Computed values

crystal & system & theory & remark & result \\
\hline
reaction Ru(C2H5)Cp(CO)2* + O* → Ru(C2H5)(CO)2* + cyclo[CH(O)CHCHCHCH]* on Ru(10-15) & - & harmonic transition-state theory on RPBE//rev-vdW-DF2 & the saddle is only one stage's, and another may be higher; DFT didn't follow the whole path; the saddle is mainly another motion than the bond's breaking & log10 of the forward reaction rate per site in s⁻¹ at unit coverages and 200 °C -10.7; log10 of the forward reaction rate per site in s⁻¹ at unit coverages and 300 °C -6.6; log10 of the forward reaction rate per site in s⁻¹ at unit coverages and 400 °C -3.7; log10 of the reverse rate coefficient in s⁻¹ per surface site at 300 °C, for unit coverages of the reacting species -12.2 \\
breakdown of CHCHCHCHCCH already adsorbed on Al-terminated θ-CuAl2(001) into co-products CHCHCHCCH* and CH* & - & harmonic transition-state theory on r²SCAN+rVV10//rev-vdW-DF2 & the same calculation in rev-vdW-DF2 missed its lab check on barriers; the surface itself rearranges & log10 kf(200 °C) in s⁻¹ -0.3; log10 kf(300 °C) in s⁻¹ 2.2; log10 kf(400 °C) in s⁻¹ 3.9; log10 of the reverse rate coefficient in s⁻¹ per surface site at 300 °C, for unit coverages of the reacting species 0.7 \\
the reaction CCHCH(C)O* → CCHCHC* + O* on Ir(211) & - & harmonic transition-state theory on optB88-vdW//rev-vdW-DF2 & the same calculation in rev-vdW-DF2 missed its lab check on barriers & log10 kf(200 °C) in s⁻¹ 9.5; log10 kf(300 °C) in s⁻¹ 10.2; log10 kf(400 °C) in s⁻¹ 10.7; log10 of the reverse rate coefficient in s⁻¹ per surface site at 300 °C, for unit coverages of the reacting species -0.3 \\
scission of chemisorbed SiHCl3 into adsorbed SiHCl2 and adsorbed Cl on CsCl-type RuSi(110) with Ru/Si termination & - & harmonic transition-state theory on RPBE//rev-vdW-DF2 & it probably has a faster way to split; DFT didn't follow the whole path; the reactant is unbound in this method, so this means little & log10 kf(200 °C) in s⁻¹ 2.1; log10 kf(300 °C) in s⁻¹ 3.9; log10 kf(400 °C) in s⁻¹ 5.1 \\
dissociation of adsorbed Al(CH3)2BrCl into Al(CH3)2Br* and Cl* on Al-terminated Al3Ta(110) & - & harmonic transition-state theory on RPBE//rev-vdW-DF2 & an earlier saddle may be higher & log10 kf(200 °C) in s⁻¹ 5.1; log10 kf(300 °C) in s⁻¹ 6.4; log10 kf(400 °C) in s⁻¹ 7.4; log10 of the reverse rate coefficient in s⁻¹ per surface site at 300 °C, for unit coverages of the reacting species 6.9 \\
reaction Mo((CH3)3CN)2(N(CH3)2)2* + H* → Mo((CH3)3CN)2(N(CH3)2)* + HN(CH3)2* on Mo(110) precovered with 9.1 H per nm² & slab area 1.75 × 10⁻¹⁴ cm² per cell & harmonic transition-state theory on RPBE//rev-vdW-DF2 & the barrier may be too low, as DFT didn't follow the whole path; DFT didn't follow the whole path; may be too fast, as any rise to the separated fragments isn't counted & log10 of the forward reaction rate per site in s⁻¹ at unit coverages and 200 °C 0.0; log10 of the forward reaction rate per site in s⁻¹ at unit coverages and 300 °C 2.4; log10 of the forward reaction rate per site in s⁻¹ at unit coverages and 400 °C 4.1 \\
the reaction Ni(Cp)* → Ni(cyclo[CCHCHCHCH])* + H* on Ni/Si-terminated NiSi(111) & - & harmonic transition-state theory on optB88-vdW//rev-vdW-DF2 & the same calculation in rev-vdW-DF2 missed its lab check on barriers; a much lower path may exist & log10 kf(200 °C) in s⁻¹ -3.1; log10 kf(300 °C) in s⁻¹ -0.4; log10 kf(400 °C) in s⁻¹ 1.4; log10 of the reverse rate coefficient in s⁻¹ per surface site at 300 °C, for unit coverages of the reacting species -1.5 \\
W(CH3)3(CH)* fragmentation step giving W(CH3)3* + CH* on an W(110) slab & - & harmonic transition-state theory on optB88-vdW//rev-vdW-DF2 & the same calculation in rev-vdW-DF2 missed its lab check on barriers & log10 kf(200 °C) in s⁻¹ 6.3; log10 kf(300 °C) in s⁻¹ 7.4; log10 kf(400 °C) in s⁻¹ 8.1; log10 of the reverse rate coefficient in s⁻¹ per surface site at 300 °C, for unit coverages of the reacting species 4.6 \\
loss of one H from SiH3OC(CH3)(CHC(CH3)(O))* to form SiH2OC(CH3)(CHC(CH3)(O))* and H* on mixed Co/Si-terminated CoSi(100) & - & harmonic transition-state theory on rev-vdW-DF2 & this method missed its lab check on barriers; a lower, chelated state may have been missed; it probably has a faster way to split & log10 kf(200 °C) in s⁻¹ 11.4; log10 kf(300 °C) in s⁻¹ 11.7; log10 kf(400 °C) in s⁻¹ 11.9 \\
the reaction Rh(C2H5)(PF3)2* → Rh(C2H4)(PF3)2* + H* on Rh(111) & - & harmonic transition-state theory on optB88-vdW//rev-vdW-DF2 & the same calculation in rev-vdW-DF2 missed its lab check on barriers & log10 kf(200 °C) in s⁻¹ 6.3; log10 kf(300 °C) in s⁻¹ 7.3; log10 kf(400 °C) in s⁻¹ 8.1; log10 of the reverse rate coefficient in s⁻¹ per surface site at 300 °C, for unit coverages of the reacting species 5.6 \\
formation of CH3* and SiI2* from SiI2CH3* on (10-11)-oriented hexagonal MoSi2 with a terminating Si layer & - & harmonic transition-state theory on optB88-vdW//rev-vdW-DF2 & the same calculation in rev-vdW-DF2 missed its lab check on barriers; the surface itself rearranges & log10 kf(200 °C) in s⁻¹ -5.6; log10 kf(300 °C) in s⁻¹ -2.3; log10 kf(400 °C) in s⁻¹ 0.1; log10 of the reverse rate coefficient in s⁻¹ per surface site at 300 °C, for unit coverages of the reacting species -5.4 \\
*CH3N → *CH2N + *H on the Al/Ni-terminated NiAl(110) facet & - & harmonic transition-state theory on RPBE//rev-vdW-DF2 & - & log10 kf(200 °C) in s⁻¹ 2.3; log10 kf(300 °C) in s⁻¹ 4.2; log10 kf(400 °C) in s⁻¹ 5.5; log10 of the reverse rate coefficient in s⁻¹ per surface site at 300 °C, for unit coverages of the reacting species 8.0 \\
CH3N(C)CH* fragmentation step giving CH3NC* + CH* on an Co(0001) slab & - & harmonic transition-state theory on r²SCAN+rVV10//rev-vdW-DF2 & the same calculation in rev-vdW-DF2 missed its lab check on barriers & log10 kf(200 °C) in s⁻¹ 7.6; log10 kf(300 °C) in s⁻¹ 8.6; log10 kf(400 °C) in s⁻¹ 9.3; log10 of the reverse rate coefficient in s⁻¹ per surface site at 300 °C, for unit coverages of the reacting species 2.8 \\
SiICH2CHCH2(ads) → SiCH2CHCH2(ads) + I(ads) on Si-terminated IrSi(011) (axes b < a < c) & - & harmonic transition-state theory on optB88-vdW//rev-vdW-DF2 & the same calculation in rev-vdW-DF2 missed its lab check on barriers & log10 kf(200 °C) in s⁻¹ 7.2; log10 kf(300 °C) in s⁻¹ 8.1; log10 kf(400 °C) in s⁻¹ 8.8; log10 of the reverse rate coefficient in s⁻¹ per surface site at 300 °C, for unit coverages of the reacting species 7.4 \\
dissociation of adsorbed SiBr2CH3 into SiBrCH3* and Br* on Si-terminated TaSi2(10-12) & - & harmonic transition-state theory on RPBE//rev-vdW-DF2 & - & log10 kf(200 °C) in s⁻¹ 13.0; log10 kf(300 °C) in s⁻¹ 13.1; log10 kf(400 °C) in s⁻¹ 12.9; log10 of the reverse rate coefficient in s⁻¹ per surface site at 300 °C, for unit coverages of the reacting species 9.7 \\
the reaction PO* → O* + P* on Al/Co-terminated CoAl(110) & - & harmonic transition-state theory on r²SCAN+rVV10//rev-vdW-DF2 & the same calculation in rev-vdW-DF2 missed its lab check on barriers; the slab's lower magnetic state isn't used & log10 kf(200 °C) in s⁻¹ 10.0; log10 kf(300 °C) in s⁻¹ 10.5; log10 kf(400 °C) in s⁻¹ 10.8; log10 of the reverse rate coefficient in s⁻¹ per surface site at 300 °C, for unit coverages of the reacting species 6.0 \\